DFT results

Formula & Symmetry & Case & Functional & Remark & Result \\
\hline
hexagonal BaTaSe$_3$ & P6$_3$/mmc & - & HSE06 & - & mean density of states in a window of roughly ±0.4 eV centred on E$_F$ 0.226 states/eV per atom \\
tetragonal Mg$_4$Au$_3$Ga & P4/mmm & zinc substitutional on gallium (Zn$_{Ga}$), substituted fraction x = 1/4 & PBEsol & doubtful & mean density of states in a window of roughly ±0.4 eV centred on E$_F$ 0.263 states/eV per atom \\
monoclinic La$_2$Pd$_6$BSn & C2/m & - & PBEsol & - & mean density of states in a window of roughly ±0.4 eV centred on E$_F$ 0.469 states/eV per atom \\
Ti3Pd5 & P4/mmm & Ir substituting for Ti (next to 9 Pd and 5 Ti), 1 in 12 & SOGGA11 & - & mean density of states in a window of roughly ±0.4 eV centred on E$_F$ 0.706 states/eV per atom \\
tetragonal ZrIrRhIn & I$\bar{4}$m2 & cobalt substitutional on iridium (Co$_{Ir}$), substituted fraction x = 1/8 & r2SCAN & - & mean density of states in a window of roughly ±0.4 eV centred on E$_F$ 0.311 states/eV per atom \\
TiPt9Cu2 & P4/mmm & neutral Pt vacancy (site 3 of 4), 48-atom cell & PBEsol & - & mean density of states in a window of roughly ±0.4 eV centred on E$_F$ 0.878 states/eV per atom \\
orthorhombic Cu$_3$AsS$_4$ & - & platinum substitutional on arsenic (Pt$_{As}$), substituted fraction x = 1/4 & PBEsol & - & mean density of states in a window of roughly ±0.4 eV centred on E$_F$ 0.339 states/eV per atom \\
orthorhombic La$_3$Pd & Pnma & - & TASK & - & mean density of states in a window of roughly ±0.4 eV centred on E$_F$ 1.020 states/eV per atom \\
tetragonal LaPd$_4$Ag$_2$ & I4/mmm & - & HISS & - & mean density of states in a window of roughly ±0.4 eV centred on E$_F$ 0.279 states/eV per atom \\
ScTa2Al4 & I4/mmm & - & PBEsol & - & mean density of states in a window of roughly ±0.4 eV centred on E$_F$ 0.477 states/eV per atom \\
Ti3WSi8 & C222 & - & GAM & - & mean density of states in a window of roughly ±0.4 eV centred on E$_F$ 0.313 states/eV per atom \\
BaPt2P2 & I4/mmm & neutral P-on-Pt antisite, 25-atom cell & PBEsol & - & mean density of states in a window of roughly ±0.4 eV centred on E$_F$ 0.399 states/eV per atom \\
HfMoSb & I4/mmm & - & PBEsol & - & mean density of states in a window of roughly ±0.4 eV centred on E$_F$ 0.406 states/eV per atom; Hill shear modulus 40.36 GPa; Hill-averaged Young's modulus 107.9 GPa; single-crystal elastic constant C11 182.0 GPa; single-crystal elastic constant C12 30.47 GPa; single-crystal elastic constant C13 92.30 GPa \\
Ta4AuC3 & P63/mmc & - & PBEsol & - & mean density of states in a window of roughly ±0.4 eV centred on E$_F$ 0.383 states/eV per atom; Hill shear modulus 126.2 GPa; Hill-averaged Young's modulus 328.7 GPa; single-crystal elastic constant C11 473.7 GPa; single-crystal elastic constant C12 177.6 GPa; single-crystal elastic constant C13 189.9 GPa \\
tetragonal Ti$_2$PdSi$_2$ & P4/mbm & neutral antisite silicon on the palladium sublattice (Si$_{Pd}$), cell size N$_{atoms}$ = 30 & r2SCAN & - & mean density of states in a window of roughly ±0.4 eV centred on E$_F$ 0.573 states/eV per atom \\
orthorhombic GaB$_4$P$_4$Sb & Imm2 & neutral boron-site vacancy (V$_{B}$) (site 2 of 4), cell size N$_{atoms}$ = 50 & HSE06 & - & mean density of states in a window of roughly ±0.4 eV centred on E$_F$ 0.057 states/eV per atom \\